First-principles data

crystal & method & remark & result \\
\hline
gas-phase addition pathway from MoOF$_{4}$ + H$_{2}$O to Mo(OH)$_{2}$F$_{4}$ & ωB97X-D3(BJ) & - & partial charge on the product's molybdenum atom (Hirshfeld scheme) 1.09 e \\
a single Mo adatom on Co(0001) with Mo in a quarter of its top layer & RPBE & the added element's arrangement is assumed & nearest-neighbor Co distance at the saddle point of the minimum-barrier hop 2.20 angstrom; adatom z coordinate at the saddle point of the easiest hop, with the clean surface's topmost atom at z = 0 1.74 angstrom; q$_{Bader}$ at the saddle point of the easiest hop 0.24 e; absolute Hirshfeld spin moment of the adatom at the saddle point of the easiest hop 0.12 μ_B \\